compound, space group, case, method, remark, result, experimental value
KSbSr, "P4/nmm, tetragonal", -, r²SCAN+rVV10, -, D_calc 3.18 g/cm³; energy relative to competing phases 65 meV atom⁻¹; cohesive energy (E_coh) 2.81 eV/atom, -
Ag4Mg, "P21/m, monoclinic", -, r²SCAN+rVV10, -, cell volume per atom 17.1 Å³ per atom, -
HgCl, I4/mmm, -, DFT-r2SCAN, -, shear modulus 6.9 GPa; elastic modulus 18.6 GPa, "shear modulus 6.87 GPa (tetragonal, 298 K, Hill average of single-crystal constants, pulse ultrasonic elastic constants)"
Ge3In2N4, "P21/m, monoclinic", -, DFT-r2SCAN, -, E_form 0.01 eV/atom, -
AlCo2W3, "P4/mmm, tetragonal", -, DFT-r2SCAN, the magnetic order is undecided, net spin moment 0.31 μB/atom, -
Ge2Mg3Mn2Te7, "P3m1, trigonal", -, DFT-r2SCAN, -, E_form -0.59 eV/atom, -
alpha-PbO2-type F2Zn, -, (110) face, r²SCAN+rVV10, -, surface energy per unit area 0.77 J m-2, -
TaAsTe, Immm, -, DFT-r2SCAN, -, shear modulus 59 GPa; elastic modulus 150 GPa, -